DFT results

Ti-Cu-Al compound TiCuAl₄ (space group I4̄m2, tetragonal), Vac_Ti[0], 24-atom supercell | DFT-LDA | average DOS within approximately ±0.4 eV of the Fermi level 0.380 states/eV per atom
ZrSSe (space group P6̄m2, hexagonal) | DFT-LDA | average DOS within approximately ±0.4 eV of the Fermi level 0.332 states/eV per atom
3R-calcium disilicide (space group R3̄m, rhombohedral), Sb_Si, 3.12% Sb-doped, under -1.2% (0001) epitaxial strain | r2SCAN meta-GGA | average DOS within approximately ±0.4 eV of the Fermi level 0.209 states/eV per atom
Ga₃AsSb₂ (space group P3m1, trigonal), Ge_Sb (site 2 of 2), doped with 25% germanium | DFT (PBE) (remark: doubtful) | average DOS within approximately ±0.4 eV of the Fermi level 0.217 states/eV per atom
Sr₂CoMnO₅ (strontium cobalt manganese oxide) (space group P4/mmm, tetragonal) | r2SCAN meta-GGA (remark: doubtful) | average DOS within approximately ±0.4 eV of the Fermi level 0.215 states/eV per atom | spin polarization near EF -27.82 %
Al-Cu compound AlCu (space group C2/m, monoclinic), Cu_Al[0], 36-atom supercell | r2SCAN meta-GGA (remark: doubtful) | average DOS within approximately ±0.4 eV of the Fermi level 0.322 states/eV per atom
hafnium silicon telluride (space group P4/nmm, tetragonal) | rev-vdW-DF2 | average DOS within approximately ±0.4 eV of the Fermi level 0.225 states/eV per atom
K₂AgBiSb₂ (potassium silver bismuth antimonide) (space group P4̄m2, tetragonal), Vac_Ag[0], 24-atom supercell | PW91 (remark: doubtful) | average DOS within approximately ±0.4 eV of the Fermi level 0.311 states/eV per atom
Ni-Au-Cu-Sn compound Ni₂AuCuSn₄ (space group P2/m, monoclinic), Ga_Ni (next to 2 Cu and 6 Sn), 1 of 8 replaced | DFT (PBE) | average DOS within approximately ±0.4 eV of the Fermi level 0.405 states/eV per atom
SnGe₄C (space group P3m1, trigonal), Sb_Sn, 1 of 4 replaced | r2SCAN meta-GGA | average DOS within approximately ±0.4 eV of the Fermi level 0.178 states/eV per atom
NbWSe₄ (niobium tungsten selenide) (space group P6̄m2, hexagonal), Seᵢ[0], 54-atom supercell | r2SCAN meta-GGA | average DOS within approximately ±0.4 eV of the Fermi level 0.262 states/eV per atom
Rh3IrO8 (space group C2/m), Al substituting for Rh (site 1 of 2), 1 in 6 | RPBE | average DOS within approximately ±0.4 eV of the Fermi level 0.517 states/eV per atom
Si₂CGe (space group P6₃mc, hexagonal) | r2SCAN meta-GGA | average DOS within approximately ±0.4 eV of the Fermi level 0.171 states/eV per atom
Ti₈C₅ (titanium carbide) (space group R3̄m, rhombohedral), Vac_C[0] (site 1 of 3), 26-atom supercell | DFT (PBEsol) | average DOS within approximately ±0.4 eV of the Fermi level 0.612 states/eV per atom
HfZrN₂ (hafnium zirconium nitride) (space group P1̄, triclinic), C_N (next to 4 Hf and 2 Zr), 1 of 16 replaced | r2SCAN meta-GGA | average DOS within approximately ±0.4 eV of the Fermi level 0.299 states/eV per atom
Pt-Ag-Cu compound PtAgCu₃ (space group R3m, rhombohedral) | r²SCAN+SOC | average DOS within approximately ±0.4 eV of the Fermi level 0.347 states/eV per atom